Computed values

compound	space group	method	single-crystal elastic constant C33 [GPa]	single-crystal elastic constant C44 [GPa]	VRH Poisson's ratio	polycrystalline P-wave velocity [km/s]	transverse elastic wave velocity in the polycrystal [km/s]	ΘD (elastic) [K]
tetragonal Ir1 La1 Sn3	I4mm, No. 107	PBEsol	140.2	14.63	0.364	3.671	1.695	195.3